| Compound | Symmetry | System | Method | Remark | Result |
|---|---|---|---|---|---|
| CaY6ThCON6 | P4/mmm | - | r2SCAN+rVV10 | - | total magnetic moment per atom 0.00 μB per atom |
| AuGe7V16O48 | P1 | - | DFT-HSE06 | - | calculated band gap 2.31 eV |
| InBiTeO6 | P312 | - | r2SCAN+rVV10 | - | formation energy from the elements -1.46 eV/atom |
| delafossite AgAlO2 | R-3m | Zr on Al's site | r2SCAN+rVV10, against HSE06's band edges | - | Zr donor ionization energy 0.13 eV; acceptor CTL w.r.t. VBM 2.70 eV; depth of the defect's deepest level from the nearer band edge 0.13 eV |
| Mn2Hg29Li4Se32 | Cmm2 | - | r2SCAN+rVV10 | the magnetic order is undecided | total magnetic moment per atom 0.00 μB per atom |
| (010)-oriented PtRbCs3Te surface | Pmc21 | - | r2SCAN+rVV10 | - | surface energy per unit area 0.24 J/m² |
| HgTa2C | P-3m1 | - | DFT-r2SCAN | - | shear modulus 80 GPa; modulus of elasticity 210 GPa |
| CsAuSiS3 | C2/m | - | r2SCAN+rVV10 | - | atomic volume 28.0 Å^3/atom |
| TiZnAl17As19 | P1 | - | r2SCAN+rVV10 | - | shear modulus 40 GPa; modulus of elasticity 101 GPa |
| Zr8In2N9 | P-6m2 | - | DFT-r2SCAN | - | formation energy from the elements -1.57 eV/atom |
| (010)-oriented Be2BPN4 surface | Pc | - | DFT-r2SCAN | - | surface energy per unit area 1.39 J/m² |
| rocksalt barium monoxide | - | - | TASK | - | excess of the minimum direct energy gap over E_g (DFT, TASK functional) 0.00 eV |
| Zr6NaN3S6 | P-31m | - | DFT-r2SCAN | - | formation energy from the elements -1.80 eV/atom |
| GdAs23Te12Se24 | Cm | - | r2SCAN+rVV10 | - | atomic volume 26.4 Å^3/atom |
| TaZnCuTe4 | I222 | - | r2SCAN+rVV10 | - | total magnetic moment per atom 0.00 μB per atom |
| (10-12)-oriented Sn4Ag4Ni surface | P-6m2 | no spin | DFT-r2SCAN | - | surface energy per unit area 0.76 J/m² |
| PdCuSi2O6 | Pmna | - | r2SCAN+U+rVV10 | - | shear modulus 33 GPa; modulus of elasticity 83 GPa |
| Ta2PdO7 | C2/c | - | DFT-r2SCAN | - | bulk modulus 154 GPa |
| (110)-oriented AuRhMg2Sb2 surface | I-42d | - | DFT-r2SCAN | - | adsorption energy of the undissociated H2 molecule with the r²SCAN meta-GGA -0.07 eV |
| (111)-oriented Ru2PrB2 surface | Fddd | - | RPBE | - | hydrogen adsorption energy calculated with the RPBE functional -0.75 eV; nitrogen adsorption energy calculated with the RPBE functional -0.87 eV; RPBE adsorption energy difference E_ads(H) − E_ads(N) 0.12 eV |
| Na2Li2Mg2Sn6B9N9Se16 | P-6m2 | - | r2SCAN+rVV10 | - | bulk modulus 56 GPa |
| ordered Hf0.125Ti0.875 | P-6m2 | - | DFT-r2SCAN | - | total magnetic moment per atom 0.00 μB per atom |
| Ba2Zr11ZnAl2Bi2 | I4/mmm | - | DFT-r2SCAN | - | bulk modulus 33 GPa |
| AlGaCuAgS4 | P2221 | - | r2SCAN+rVV10 | - | density 4.18 g/cc; signed distance to the hull of all other phases (positive above) 27 meV/atom; cohesive energy per atom 4.08 eV/atom |